DFT results

HSE03 run on ZrCu7Al5 (C2), neutral Al vacancy (next to 6 Al, 7 Cu and 1 Zr), 26-atom cell finished: average DOS within approximately ±0.4 eV of the Fermi level = 0.315 states/eV per atom
r²SCAN+SOC run on HfTa3C2 (P-3m1), Nb on the Hf site (Nb_{Hf}), 1 in 6 finished: average DOS within approximately ±0.4 eV of the Fermi level = 0.435 states/eV per atom